Relaxed structures from a DFT study of Ge on Ga's site near the interface of amorphous Al2O3 on amorphous InGa3Zn2O8

They can include metastable forms and reference structures, such as a clean host or a free molecule. Learned potentials proposed many of the starting structures, and made any amorphous part.

A periodic cell (Al104Ga59GeIn20O316Zn40, net moment 1 μB), relaxed in HSE06:
540
Lattice="11 11 0 -11 11 0 0 0 25.3497" pbc="T T T"
Ga -2.63 3.931 0.216
O -3.14 9.36 0.222
O 7.862 9.361 0.222
Ga -2.631 14.933 0.216
O 0.276 9.899 0.271
O 0.28 20.899 0.272
In 2.531 3.892 0.391
In 2.528 14.896 0.393
O -5.386 7.187 0.71
O 5.616 7.187 0.711
Zn -3.481 11.302 0.689
Zn 7.524 11.305 0.691
Zn -7.405 11.684 0.671
Zn 3.588 11.687 0.667
Ga -1.422 9.084 0.922
Ga -5.459 16.237 0.941
Ga 5.54 16.237 0.947
Ga -1.42 20.084 0.922
Ga 3.432 7.326 0.979
Ga 3.436 18.327 0.983
O -2.063 5.488 1.144
O 3.683 5.461 1.115
O -2.062 16.489 1.145
O 3.683 16.461 1.118
In -0.033 6.188 1.233
O 1.506 7.713 1.175
O -5.218 14.185 1.191
O 5.781 14.186 1.195
In -0.033 17.188 1.23
O 1.508 18.711 1.177
O -2.019 2.857 1.596
Zn -0.069 2.884 1.65
O -2.02 13.86 1.596
Zn -0.071 13.883 1.649
O 0.338 0.996 1.729
O 3.273 10.133 1.746
O 0.335 11.995 1.726
O -8.034 13.308 1.673
O 2.963 13.31 1.671
O -7.726 10.133 1.754
Zn -9.566 9.688 1.885
Zn 1.433 9.69 1.882
O -2.029 10.539 2.139
O 8.974 10.54 2.139
O -4.728 11.355 2.189
O 6.277 11.357 2.19
O 0.722 4.489 2.349
O -1.133 7.797 2.325
O 0.726 15.489 2.344
O -1.131 18.799 2.325
Ga -4.962 13.101 2.61
Ga 6.038 13.101 2.613
O -7.077 7.819 2.749
O 3.922 7.819 2.743
O -5.021 5.514 2.786
Zn -2.706 6.413 2.766
O -5.019 16.512 2.78
Zn -2.703 17.417 2.767
O -3.762 8.001 3.108
O 7.239 8.002 3.103
Ga -0.718 11.388 3.121
Ga 10.283 11.39 3.123
Zn -2.32 3.67 3.274
Ga -5.397 7.291 3.317
Ga 5.604 7.29 3.305
Zn -2.326 14.679 3.271
Ga -7.163 9.893 3.464
Ga 3.839 9.893 3.455
In -3.725 10.008 3.465
In 7.279 10.009 3.466
Ga -8.185 13.024 3.455
Ga 2.816 13.028 3.454
O 0.365 9.843 3.585
O 0.365 20.843 3.589
O 0.939 6.74 3.903
O -3.726 13.448 3.934
O 7.272 13.447 3.94
O -6.355 13.545 3.855
O 4.645 13.545 3.857
Zn -6.239 15.581 3.899
Zn 4.761 15.581 3.904
O 0.938 17.74 3.901
Ga -0.301 8.088 3.96
Ga -0.302 19.087 3.962
Ga 1.25 4.83 4.081
O 2.855 11.369 4.141
Ga 1.248 15.83 4.077
O -8.148 11.368 4.15
O -1.006 1.828 4.284
O -2.317 5.237 4.302
Zn 2.798 7.144 4.286
O -1.003 12.825 4.285
O -2.317 16.241 4.306
Zn 2.796 18.143 4.288
O -5.592 9.759 4.391
O 5.409 9.763 4.383
O 1.75 2.964 4.574
O 1.748 13.965 4.573
O 3.092 5.216 4.662
O 3.091 16.216 4.663
O -8.058 8.924 5.013
O 2.947 8.926 5.006
O -2.405 10.671 4.954
O 8.599 10.671 4.957
O -5.88 7.218 5.144
O 5.122 7.22 5.134
Zn -9.42 10.339 5.122
Zn 1.585 10.341 5.113
Ga -2.706 12.517 5.206
Ga 8.291 12.515 5.212
O -0.981 8.028 5.636
Ga -5.536 13.461 5.561
Ga 5.465 13.457 5.564
O -5.109 15.264 5.616
O 5.891 15.263 5.621
O -0.986 19.024 5.636
O 0.512 4.699 5.824
O 0.508 15.702 5.82
Zn -0.309 2.906 5.862
Zn -0.309 13.908 5.86
Ga -6.405 8.846 5.964
Ga 4.603 8.851 5.953
O -4.371 12.167 6.118
O 6.631 12.167 6.13
In -3.205 4.974 6.201
In -3.206 15.977 6.204
Zn 4.791 5.865 6.405
Zn 4.793 16.862 6.416
O -2.258 2.855 6.496
In 2.424 3.858 6.519
O -2.259 13.858 6.492
In 2.424 14.866 6.516
Zn -0.268 6.337 6.585
Zn -0.272 17.337 6.585
In -1.906 9.573 6.701
In 9.095 9.573 6.705
O 0.571 10.3 6.7
O -6.965 13.444 6.74
O 4.033 13.45 6.74
O 0.558 21.29 6.707
O -6.478 10.437 6.987
O 4.527 10.44 6.979
O -3.923 9.176 7.241
O 7.077 9.171 7.234
O 0.943 2.466 7.447
Ga -4.709 10.82 7.367
Ga 6.294 10.817 7.387
O 0.946 13.479 7.448
O -1.835 5.73 7.463
O 1.295 7.07 7.498
O -1.836 16.731 7.473
O 1.289 18.067 7.505
O 3.612 5.089 7.727
O -4.709 6.013 7.661
O 3.605 16.095 7.732
O -4.708 17.011 7.652
O -6.798 8.045 7.775
O 4.204 8.044 7.761
Ga 0.836 8.765 7.792
Zn -9.521 11.594 7.782
Zn 1.486 11.608 7.766
Ga 0.827 19.759 7.805
O -2.148 11.265 8.073
O 8.833 11.257 8.09
Ga -6.57 12.917 8.448
O -0.907 8.88 8.494
Ga 4.429 12.924 8.45
In -2.973 13.209 8.475
In 8.02 13.214 8.479
O -0.918 19.867 8.503
Ga 3.846 9.781 8.648
Zn 2.865 6.705 8.688
Ga -7.153 9.78 8.661
O -4.89 12.156 8.699
O 6.107 12.163 8.71
Zn 2.858 17.703 8.696
In -4.841 7.823 8.784
In 6.156 7.821 8.771
O -8.976 9.529 8.918
O 2.029 9.521 8.917
O -7.863 11.735 8.892
O 3.136 11.737 8.88
Ga -5.573 15.83 8.935
Ga 5.436 15.836 8.949
O -3.892 3.989 9.067
O -3.898 14.981 9.056
Ga 0.347 2.735 9.216
Zn -2.233 5.126 9.232
Ga 0.359 13.742 9.219
Zn -2.234 16.108 9.234
O -1.373 3.21 9.525
O -1.366 14.209 9.524
O -5.548 9.688 9.64
O 5.459 9.697 9.612
O 0.238 0.866 9.698
O 0.249 11.875 9.698
O -6.529 14.296 9.653
O 4.475 14.304 9.652
O 1.594 3.945 9.831
Ga -1.406 10.922 9.771
Ga 9.577 10.929 9.79
O 1.6 14.961 9.836
Ga -1.519 7.913 9.932
Ga -1.548 18.911 9.937
O -6.155 6.3 9.971
O 4.837 6.297 9.955
O -3.235 7.312 9.981
O -3.267 18.316 10.01
O -0.942 6.238 10.352
Zn -9.085 11.056 10.378
Zn 1.921 11.059 10.366
O -0.979 17.236 10.384
O 2.112 6.912 10.633
Zn -4.716 11.231 10.564
Zn 6.283 11.22 10.576
O -2.786 11.987 10.558
O 8.206 12.001 10.576
O 2.085 17.92 10.632
Ga 3.058 3.33 10.825
Ga 3.073 14.363 10.833
O -1.214 9.474 11
O -1.256 20.471 11.013
In 0.732 5.412 11.161
In 0.714 16.413 11.162
O 2.963 9.81 11.347
O -8.052 9.8 11.362
O -8.573 12.746 11.538
O 2.45 12.765 11.531
In -1.869 2.581 11.673
In -1.854 13.555 11.669
Zn -3.172 6.306 11.755
Ga 4.403 6.314 11.753
Zn -3.192 17.261 11.752
Ga 4.429 17.371 11.773
Ga 2.2 8.282 11.898
Ga 2.168 19.277 11.91
O -0.037 3.546 11.987
O 3.513 4.638 12.049
O -0.012 14.52 11.988
O -5.678 12.005 12.075
O 5.34 11.987 12.104
O 3.561 15.669 12.052
O -2.792 4.45 12.164
O -2.758 15.419 12.156
O -4.932 6.912 12.425
O 6.05 6.641 12.518
Zn -7.314 11.13 12.55
Zn 3.682 11.146 12.538
O -0.689 1.104 12.85
O -0.682 12.087 12.842
Ga 1.096 12.559 12.826
Ga 1.095 1.545 12.852
Ga -1.141 9.095 12.854
Ga -1.208 20.104 12.867
O 3.504 7.463 12.964
O -2.5 7.84 12.97
O 0.635 8.319 12.995
O 3.478 18.467 12.985
O -2.659 18.907 12.977
O 0.58 19.304 12.982
O 0.62 5.643 13.276
Ge 6.561 8.364 13.342
O 0.615 16.632 13.276
Ga -4.8 12.836 13.42
Ga 6.212 12.829 13.447
O 1.986 11.084 13.532
Ga -4.254 8.242 13.555
O -9.008 11.076 13.553
O -2.956 13.079 13.621
O 8.052 13.11 13.647
Al 0.066 4.053 13.701
O -4.98 14.646 13.684
O 6.008 14.645 13.691
Al 0.077 15.037 13.706
O -4.422 10.036 13.799
Al -3.151 15.063 13.841
Zn 4.145 15.141 13.781
Zn -6.837 15.156 13.77
Al -3.168 4.08 13.851
O 6.744 10.118 13.882
O 1.306 2.865 14.08
O 1.323 13.854 14.076
Al 0.716 7.049 14.271
Al 0.704 18.044 14.266
O -1.265 10.021 14.438
O 9.745 10.036 14.443
O -1.439 4.038 14.614
Ga -1.533 11.941 14.595
Ga 9.47 11.956 14.606
O -1.433 14.985 14.6
O -3.484 5.6 14.809
Al -7.252 7.498 14.832
Al 3.754 7.504 14.806
O -3.441 16.585 14.797
O 4.259 5.735 15.014
O 5.856 7.673 15.009
O 4.23 16.713 15.026
O -5.199 7.617 15.108
O -7.598 9.301 15.098
O 3.406 9.309 15.075
O -5.459 12.356 15.132
O 2.118 6.78 15.246
Al -8.948 10.486 15.187
Al 2.044 10.486 15.16
O 5.561 12.379 15.173
O -0.642 7.284 15.331
Al -4.494 10.842 15.335
O 2.099 17.78 15.255
O -0.661 18.289 15.308
Al 6.55 10.899 15.417
O 3.343 3.451 15.497
O 3.33 14.438 15.514
Al -5.1 5.804 15.643
Al -5.06 16.81 15.577
Al -2.202 6.498 15.74
Al -2.218 17.517 15.765
O -0.418 1.922 15.902
Al 1.482 2.529 15.856
Al 2.599 5.133 15.884
Al -1.005 8.997 15.943
O -2.899 11.369 15.921
O -0.416 12.895 15.901
Al 1.493 13.516 15.851
Al 2.575 16.128 15.886
Al -1 20.009 15.94
O 0.721 9.659 16.04
O 8.149 11.395 15.977
O 0.902 4.293 16.12
O -2.686 8.223 16.098
O -8.662 11.986 16.054
O 2.343 11.969 16.05
O 0.882 15.28 16.097
O -2.658 19.247 16.137
O 0.716 20.668 16.059
Al -6.158 13.714 16.167
Al 4.832 13.72 16.193
Al -1.107 3.586 16.408
Al -1.097 14.571 16.395
O -5.217 9.802 16.532
O 5.782 9.813 16.531
O -5.118 15.144 16.462
O 5.867 15.145 16.501
Al -4.353 8.222 16.749
Al 6.664 8.245 16.723
Al -6.882 9.357 16.74
Al 4.119 9.367 16.716
O -1.937 5.197 16.941
O -1.932 16.183 16.932
O -2.823 2.895 16.972
O -6.899 7.645 17.003
O 4.125 7.653 16.966
O -2.818 13.871 16.951
O -4.227 17.41 17.125
O -4.239 6.385 17.185
Al -3.598 15.417 17.34
Al -3.605 4.441 17.37
Al -2.929 12.214 17.482
Al 8.088 12.248 17.527
O 2.729 5.327 17.622
O -8.042 10.213 17.626
O 2.967 10.202 17.629
O 2.706 16.316 17.625
O -6.587 12.966 17.665
O 4.401 12.96 17.681
O 1.648 2.549 17.816
Al 1.216 9.627 17.773
O 1.642 13.54 17.806
Al 1.209 20.633 17.795
Al -8.215 12.042 17.923
Al 2.779 12.031 17.926
Al 2.979 6.997 18.143
O -0.707 9.12 18.107
O -0.7 20.133 18.137
O -0.59 3.477 18.226
Al 1.274 4.364 18.232
O 1.509 7.965 18.228
O -0.591 14.47 18.22
Al 1.262 15.35 18.248
Al 2.954 17.983 18.158
O 1.499 18.967 18.24
O -4.359 11.621 18.332
O 6.642 11.631 18.333
O -4.059 8.543 18.475
O 6.931 8.546 18.462
O -1.53 11.82 18.486
O 9.477 11.844 18.53
Al 0.043 1.826 18.573
O 0.218 5.752 18.572
O -10.003 11.218 18.61
O 0.996 11.206 18.595
Al 0.031 12.81 18.551
O 0.214 16.749 18.577
Al -3.646 6.843 18.945
Al -1.435 16.074 18.946
Al -3.654 17.845 18.915
Al -1.426 5.074 18.961
Al -0.142 7.446 18.953
Al -0.152 18.449 18.957
O -3.393 4.799 19.091
O -1.902 6.879 19.095
O -3.406 15.803 19.058
O -1.91 17.877 19.072
Al -5.753 12.56 19.208
Al 5.237 12.56 19.221
Al -1.432 10.253 19.343
Al -4.52 10.07 19.398
Al 6.482 10.071 19.388
Al 9.571 10.264 19.361
O -6.18 9.366 19.644
O 4.827 9.367 19.651
O -7.481 11.936 19.662
O 3.506 11.928 19.673
O 3.575 6.826 19.774
O 3.565 17.814 19.783
O 1.966 4.275 20.033
O 1.96 15.263 20.038
O -4.938 6.453 20.102
O 6.065 6.453 20.083
O -4.93 13.922 20.127
O 6.064 13.922 20.133
O -2.927 10.086 20.222
O 8.068 10.08 20.223
O 0.579 1.901 20.283
O 0.57 12.892 20.264
Al 1.085 11.149 20.482
Al -9.918 11.156 20.497
Al -4.758 15.712 20.512
Al 6.239 15.71 20.525
Al -5.997 7.844 20.636
Al 5.013 7.844 20.635
O -8.8 9.748 20.594
O 2.2 9.742 20.592
O -5.168 11.474 20.625
O 5.832 11.475 20.626
O -1.117 4.712 20.683
O 0.292 7.5 20.672
Al -7.125 10.474 20.673
Al 3.873 10.465 20.68
O -1.132 15.719 20.672
O 0.281 18.503 20.676
Al 3.035 5.503 20.785
O -0.459 10.322 20.776
Al 3.027 16.493 20.795
O -0.463 21.333 20.795
Al 1.417 3.071 21.221
Al 1.401 14.056 21.22
O 4.46 4.607 21.37
O 4.455 15.603 21.379
Al 0.152 5.832 21.53
Al 1.829 8.151 21.529
Al -4.327 12.834 21.476
Al 6.671 12.832 21.481
Al 0.14 16.832 21.523
Al 1.824 19.15 21.53
O -4.656 8.616 21.596
O 6.35 8.599 21.608
O 1.912 6.26 21.912
O -7.313 8.215 21.884
O 3.694 8.221 21.882
Al -3.289 9.584 21.885
Al 7.709 9.579 21.888
O 1.899 17.253 21.913
O -3.724 4.885 22.033
O -2.654 13.355 21.975
O 8.344 13.355 21.979
O -3.725 15.887 22.025
Al -2.038 4.227 22.144
Al -2.037 15.227 22.141
O -8.221 13.456 22.238
O 2.769 13.456 22.241
O -9.891 11.388 22.293
O 1.106 11.389 22.278
O 0.531 4.008 22.391
O 0.505 14.993 22.382
O -6.987 10.945 22.476
O 4.011 10.945 22.479
Al -0.277 10.174 22.589
Al -6.774 14.395 22.642
Al 4.219 14.389 22.647
Al -0.277 21.175 22.602
O -1.808 9.061 22.717
O -1.809 20.061 22.723
O -1.114 6.043 22.767
O -5.285 13.461 22.837
O 5.711 13.458 22.841
O -1.119 17.039 22.766
O -3.793 11.104 22.852
O 7.205 11.102 22.853
O 0.906 8.82 23.035
Al -8.421 11.836 23.039
Al 2.573 11.832 23.035
O 0.905 19.817 23.038
Al -4.346 5.773 23.441
O -5.911 6.408 23.427
O 5.088 6.405 23.426
Al -4.345 16.774 23.435
Al -1.666 7.479 23.541
Al -6.707 7.924 23.481
Al 4.296 7.924 23.48
Al -5.526 10.813 23.509
Al 5.471 10.814 23.514
Al -2.469 12.365 23.459
Al 8.53 12.362 23.461
Al -1.667 18.477 23.543
O -1.669 3.784 23.937
O -0.967 11.481 23.868
O 10.032 11.482 23.876
O -1.675 14.783 23.938
O -3.338 7.115 24.027
O -3.338 18.113 24.029
Al 0.096 3.982 24.058
O -5.536 9.154 24.138
O 5.464 9.154 24.141
Al 0.091 14.978 24.055
O -6.89 14.483 24.404
O 4.107 14.483 24.407
O 2.965 8.028 24.635
O 2.966 19.029 24.639
O -8.838 11.57 24.694
O 2.155 11.567 24.689
O -4.305 4.588 24.826
Al 1.128 8.391 24.776
Al -5.231 13.595 24.757
Al 5.767 13.596 24.761
O -4.305 15.588 24.822
Al 1.13 19.39 24.779
O -5.819 11.864 24.896
O 5.18 11.865 24.9
O -3.413 12.913 24.862
O 7.587 12.915 24.863
O 0.973 5.157 25.015
O -0.661 7.709 24.988
Al -4.349 8.191 25.049
O 0.97 16.155 25.009
O -0.66 18.708 24.989
O 0.567 2.604 25.061
Al 6.653 8.191 25.051
O 0.563 13.603 25.06
Al 0.448 0.759 25.213
Al 0.442 11.758 25.21
